{"formula": "RhTa2F12·2H2O", "sg": "P-1", "xc": "r²SCAN+rVV10", "E_f [eV per atom]": -2.53}
{"formula": "monoclinic NaLiSn2N2", "sg": "Pm", "xc": "r²SCAN+rVV10", "mean atomic volume [A^3/atom]": 16.4}